{"compound": "wurtzite zinc oxide", "system": "Ga dopant on a Zn site, charge +1, atom: Zn with 4 O at 1.95 to 2.03 Å, 3.3 Å from the defect", "method": "HSE06 ΔSCF on r²SCAN geometries", "remark": "such values missed their lab check, which had only other elements", "core-level Zn 2p binding-energy shift (relative to the perfect crystal) [eV]": 0.56}
{"compound": "non-crystalline InGaZnO₄", "system": "Zn atom (neighbours O at 1.86, 2.07 and 2.10 Å; H at 1.59 Å; nearest metal Ga at 2.72 Å; 1.59 Å from the defect) at interstitial H (charge -1; as H on metal; nearest metals Zn at 1.6 Å, Zn at 1.7 Å, Ga at 2.5 Å, Ga at 2.8 Å and In at 3.5 Å)", "method": "LAK ΔSCF on r²SCAN geometries", "remark": "not checked against measurements; a learned potential made the glass; usually not the lowest form at this charge; includes a lasting rearrangement of the glass; without the cell's charged background, about 0.2 eV higher per unit of positive charge", "core-level Zn 2p binding-energy shift (relative to its element's mean in the defect-free film) [eV]": 0.50}
{"compound": "amorphous In-Ga-Zn oxide (In:Ga:Zn = 3:1:2)", "system": "metal atom (of those within 4 Å) whose 1s level changes most at an O vacancy (charge +2)", "method": "HSE06 ΔSCF on r²SCAN geometries", "remark": "not checked against measurements; a learned potential made the glass; without the cell's charged background, about 0.2 eV higher per unit of positive charge; some sites include a lasting rearrangement of the glass", "core-level Zn 2p binding-energy shift (relative to its element's mean in the defect-free film, lowest of 9 sites where that is Zn) [eV]": 0.40, "core-level Zn 2p binding-energy shift (relative to its element's mean in the defect-free film, highest of 9 sites where that is Zn) [eV]": 1.01, "core-level Zn 2p binding-energy shift (relative to its element's mean in the defect-free film, mean over the 5 sites where it's bonded to 3 O) [eV]": 0.76, "core-level Zn 2p binding-energy shift (relative to its element's mean in the defect-free film, mean over the 4 sites where it's bonded to 4 O) [eV]": 0.49}
{"compound": "amorphous In-Ga-Zn oxide (In:Ga:Zn = 1:3:2)", "system": "Zn atom (neighbours O at 1.90, 2.01, 2.08 and 2.20 Å; nearest metal Zn at 3.04 Å; 3.81 Å from the defect) at an O vacancy (charge +2; the missing O was bonded to 3 Ga; nearest metals Ga at 1.7 Å, Ga at 1.9 Å, Zn at 3.1 Å, Zn at 3.3 Å and Ga at 3.4 Å)", "method": "HSE06 ΔSCF on r²SCAN geometries", "remark": "not checked against measurements; a learned potential made the glass; includes a lasting rearrangement of the glass; without the cell's charged background, about 0.2 eV higher per unit of positive charge", "core-level Zn 2p binding-energy shift (relative to its element's mean in the defect-free film) [eV]": 0.67}
{"compound": "amorphous In-Ga-Zn oxide (In:Ga:Zn = 4:2:3)", "system": "Zn atom (neighbours O at 1.94, 1.96 and 2.24 Å; H at 1.61 Å; nearest metal Zn at 2.57 Å; 1.61 Å from the defect) at interstitial H (charge -1; as H on metal; nearest metals Zn at 1.6 Å, Zn at 2.0 Å, Ga at 2.5 Å, In at 3.2 Å and In at 3.2 Å)", "method": "r²SCAN ΔSCF", "remark": "not checked against measurements; a learned potential made the glass; usually not the lowest form at this charge; without the cell's charged background, about 0.2 eV higher per unit of positive charge", "core-level Zn 2p binding-energy shift (relative to its element's mean in the defect-free film) [eV]": 0.05}
{"compound": "amorphous In-Ga-Zn-O (In:Ga:Zn = 2:1:1)", "system": "Zn atom (neighbours O at 1.98, 2.00, 2.11, 2.14 and 2.24 Å; nearest metal Ga at 2.85 Å; 2.56 Å from the defect) at interstitial H (charge +1; as a hydroxyl; nearest metals Ga at 2.4 Å, In at 2.5 Å, Zn at 2.6 Å, In at 2.6 Å and Zn at 3.0 Å)", "method": "LAK ΔSCF on r²SCAN geometries", "remark": "not checked against measurements; a learned potential made the glass; without the cell's charged background, about 0.2 eV higher per unit of positive charge", "core-level Zn 2p binding-energy shift (relative to its element's mean in the defect-free film) [eV]": 0.20}
{"compound": "amorphous In-Ga-Zn-O (In:Ga:Zn = 1:1:4)", "system": "Zn atom (neighbours O at 1.91, 1.96, 1.96 and 2.15 Å; nearest metal Zn at 2.87 Å; 2.56 Å from the defect) at interstitial H (charge +1; as a hydroxyl; nearest metals Zn at 2.5 Å, Zn at 2.5 Å, Zn at 2.6 Å, Zn at 2.7 Å and Ga at 3.2 Å)", "method": "r²SCAN ΔSCF", "remark": "not checked against measurements; a learned potential made the glass; without the cell's charged background, about 0.2 eV higher per unit of positive charge", "core-level Zn 2p binding-energy shift (relative to its element's mean in the defect-free film) [eV]": 0.35}
{"compound": "a-In-Zn-O (cation ratio In:Zn = 1:5)", "system": "Zn atom (with a share of the trapped electrons; neighbours O at 1.93, 2.01 and 2.13 Å; nearest metal Zn at 2.66 Å; 1.6 Å from the defect) at an O vacancy (charge 0; the missing O was bonded to 1 In and 3 Zn; nearest metals Zn at 1.6 Å, Zn at 1.7 Å, In at 2.2 Å, Zn at 2.6 Å and Zn at 3.1 Å)", "method": "r²SCAN ΔSCF", "remark": "not checked against measurements; a learned potential made the glass", "core-level Zn 2p binding-energy shift (relative to its element's mean in the defect-free film) [eV]": 0.05}
{"compound": "a-Ga-Zn-O (cation ratio Ga:Zn = 1:5)", "system": "Zn atom (neighbours O at 1.96, 1.97, 1.99 and 2.03 Å; nearest metal Zn at 2.63 Å; 2.59 Å from the defect) at interstitial H (charge +1; as a hydroxyl; nearest metals Zn at 2.4 Å, Zn at 2.6 Å, Zn at 2.6 Å, Zn at 2.6 Å and Zn at 2.7 Å)", "method": "LAK ΔSCF on r²SCAN geometries", "remark": "not checked against measurements; a learned potential made the glass; without the cell's charged background, about 0.2 eV higher per unit of positive charge", "core-level Zn 2p binding-energy shift (relative to its element's mean in the defect-free film) [eV]": -0.03}
{"compound": "amorphous In-Ga-Zn oxide (In:Ga:Zn = 5:1:3)", "system": "metal with a share of the trapped electrons at an O vacancy (charge 0)", "method": "r²SCAN ΔSCF", "remark": "not checked against measurements; a learned potential made the glass; some sites may ionize in a larger cell", "core-level Zn 2p binding-energy shift (relative to its element's mean in the defect-free film, mean over 5 sites where that is Zn) [eV]": 0.08, "core-level Zn 2p binding-energy shift (relative to its element's mean in the defect-free film, lowest of 5 sites where that is Zn) [eV]": -0.15, "core-level Zn 2p binding-energy shift (relative to its element's mean in the defect-free film, highest of 5 sites where that is Zn) [eV]": 0.22, "scatter (1σ) of the core-level Zn 2p binding-energy shift (over 5 sites where that is Zn) [eV]": 0.14}
{"compound": "amorphous In-Ga-Zn-O (In:Ga:Zn = 1:3:6)", "system": "Zn atom (neighbours O at 2.01, 2.04, 2.05 and 2.33 Å; H at 1.64 Å; nearest metal Zn at 2.67 Å; 1.64 Å from the defect) at interstitial H (charge -1; as H on metal; nearest metals Zn at 1.6 Å, Zn at 1.7 Å, Zn at 2.7 Å, Zn at 3.0 Å and Zn at 3.0 Å)", "method": "LAK ΔSCF on r²SCAN geometries", "remark": "not checked against measurements; a learned potential made the glass; usually not the lowest form at this charge; without the cell's charged background, about 0.2 eV higher per unit of positive charge", "core-level Zn 2p binding-energy shift (relative to its element's mean in the defect-free film) [eV]": 0.37}
{"compound": "a-In-Zn-O (cation ratio In:Zn = 1:3)", "system": "Zn atom (neighbours O at 1.96, 2.01 and 2.03 Å; H at 1.67 Å; nearest metal Zn at 2.83 Å; 1.67 Å from the defect) at an O vacancy holding one H (charge +1; as H on metal; the missing O was bonded to 1 In and 3 Zn; nearest metals Zn at 1.9 Å, Zn at 1.9 Å, Zn at 2.5 Å, In at 2.7 Å and In at 3.3 Å)", "method": "r²SCAN ΔSCF", "remark": "not checked against measurements; a learned potential made the glass; the structure isn't a minimum in HSE06; without the cell's charged background, about 0.2 eV higher per unit of positive charge", "core-level Zn 2p binding-energy shift (relative to its element's mean in the defect-free film) [eV]": 0.45}
{"compound": "amorphous In-Ga-Zn-O (In:Ga:Zn = 1:2:1)", "system": "Zn atom (neighbours O at 1.94, 2.05, 2.07, 2.09 and 2.13 Å; nearest metal Ga at 2.83 Å), defect-free, quenched sample 2", "method": "LAK ΔSCF on r²SCAN geometries", "remark": "not checked against measurements; a learned potential made the glass", "core-level Zn 2p binding-energy shift (relative to its element's mean in the defect-free film) [eV]": -0.15}